Task: estimate the HSE06 result for Ag3InGa2Se6 in I-4, no. 82.
Answer: theoretical bandgap 1.26 eV

Q: What does r²SCAN give for rock-salt ThSe?
A: The volumetric mass density is 9.84 g/cm^3, the cohesive energy of the solid is 5.95 eV per atom and the D(E_F) is 0.72 per eV per atom.
When it is measured, the density is 10.2 g/cm³ (NaCl type, X-ray density, X-ray diffraction).

Task: estimate the r²SCAN+U result for the (110) surface of Ni2In2O7 in Fd-3m (no spin) (remark: may be polar).
Answer: γ_surf 1.76 J m-2

Q: What does HSE06 give for SrLa2Al2O7 in I4mm?
A: The ΔH_f is -3.33 eV per atom.

Task: estimate the r²SCAN+rVV10 result for Rb2TeS2 (010) in Cmc21, no. 36.
Answer: γ_surf 0.33 J m-2

Task: estimate the Boltzmann equation in the hybrid HSE06 result for AlVO4 in C2/m (temperature: 300).
Answer: mean phonon thermal conductivity at 300 K from Boltzmann transport with the HSE06 hybrid functional 13.90 W/(m·K), lowest principal lattice thermal conductivity κ_lat at T = 300 K with the HSE06 hybrid functional 9.80 W/(m·K), κ_ph anisotropy ratio (max/min, 300 K, HSE06-BTE) 1.82, average fractional linewidth Γ/ω at T = 300 K from the HSE06 phonon BTE 1.56 % and proportion of lattice thermal conductivity due to interband phonon tunnelling at 300 K (Boltzmann transport, HSE06) 4.03 %

Q: What does optB86b-vdW give for KPt2O3 in R-3m, no. 166?
A: The volumetric mass density is 7.65 g/cm^3 and the energy above the convex hull of competing phases is 78 meV atom⁻¹.

Q: What does r²SCAN, from the Fermi surface give for HfZr2Pd in Cmcm, no. 63?
A: The average Drude plasma frequency is 2.49 eV.

Task: estimate the r²SCAN+rVV10 result for NaSc2S3 in P-3m1, no. 164.
Answer: ΔH_f -2.08 eV per atom

Q: What does r²SCAN give for CsBa2Pd2Si15 in I-4m2, no. 119?
A: The ΔH_f is -0.21 eV per atom.

Task: estimate the r²SCAN result for Ca3Zr2Ta2O12 in P-1, no. 2.
Answer: static k value 58.1

Q: What does a model fitted to full electron-phonon transport (PBEsol, on bands fitted to HSE06's) give for α-MgH2 in P42/mnm (carriers: electrons)?
A: The highest direction-averaged electron power factor (PF), modelled by a fit to full matrix elements is 23 μW/(cm K²).

Task: estimate the r²SCAN result for Ti2B2C in R-3m.
Answer: net magnetization 0.00 μ_B/atom

Task: estimate the r²SCAN result for MgIn in Fd-3m, no. 227.
Answer: hyperbolic window width ΔE 0.00 eV, C*_ab 3, lightness L* 93, a* 3, b* -2 and lowest of the three principal plasma energies 8.69 eV

Task: estimate the r²SCAN+rVV10 result for Mo2Tc (11-21) in P-3m1, no. 164.
Answer: WF 4.23 eV

Q: What does a thermal average over PBEsol's bands (fitted to HSE06's) give for ordered Mg0.75Hg0.25S in P-43m, no. 215?
A: The electron conductivity mass m*_c from the HSE06 band structure is 0.241 mₑ.

Task: estimate the r²SCAN result for CsAlTiO4 in F-43m.
Answer: volume 19.8 Å3/atom

Q: What does r²SCAN give for ScV3B8 (10-14) in P6/mmm, no. 191?
A: The γ_surf is 2.48 J m-2.

Q: What does rev-vdW-DF2 give for Bi2(CO3)3 in Cm, no. 8?
A: The ΔH_f is -1.40 eV per atom.

Q: What does r²SCAN+rVV10 give for CdIn5S8 in F-43m, no. 216?
A: The ΔH_f is -0.75 eV per atom.

Task: estimate the r²SCAN result for Sr2PdTiO5 in Cmcm, no. 63.
Answer: volumetric mass density 5.75 g/cm^3, energy above the convex hull of competing phases 31 meV atom⁻¹ and cohesive energy of the solid 5.69 eV per atom

Q: What does HSE06+D3 give for ordered Sn0.75Ge0.25S2 in P-3m1, no. 164?
A: The volume is 21.0 Å3/atom.

Q: What does r²SCAN+rVV10 give for ordered Mg0.4Cd0.6Se in I-4m2, no. 119?
A: The volume is 27.4 Å3/atom.

Q: What does Boltzmann equation in PET-MAD, on a structure that the potential relaxed and DFT didn't, with Ta's mass set to 92.9 give for behierite (TaBO4) (temperature: 300, mass of: Ta, mass: 92.9)?
A: The relative coherence contribution to the lattice thermal conductivity at 300 K (BTE, machine-learned potential, mass of one element modified) is 1.45 %, the 4ph share of the total scattering rate of heat-carrying phonons at 300 K (phonon BTE with an ML potential, mass substitution on one element) is 2.3 %, the mean free path Λ_50 at which the normalized cumulative κ_lat reaches 0.5 (BTE with an ML potential, one element's mass modified, T = 300 K) is 127.0 nm, the κ_lat(300 K) along the a axis from the BTE with MLIP force constants and mass substitution on one element is 37.72 W/(m·K), the κ_ph,b (300 K, BTE with an ML potential, modified mass for one atomic species) is 37.72 W/(m·K) and the MLIP-based κ_ph parallel to c at 300 K from the Peierls–Boltzmann equation, with one element assigned a different atomic mass is 50.52 W/(m·K).